[r2SCAN+D3(BJ)] Mg₂Cd₃HgTe₆ (space group Cm): directionally averaged hole effective mass (harmonic mean) = 0.280 m_0
[r2SCAN] Zn₇S₄Se₃ (space group R3m): directionally averaged hole effective mass (harmonic mean) = 0.423 m_0
[r2SCAN] PbSi₅N₈ (space group Pm) (remark: doubtful): directionally averaged hole effective mass (harmonic mean) = 1.913 m_0
[PW91] Cd₃ZnSe₄ (space group P3m1), ε = +4.5% along [112̄0], all other strain components zero: directionally averaged hole effective mass (harmonic mean) = 0.183 m_0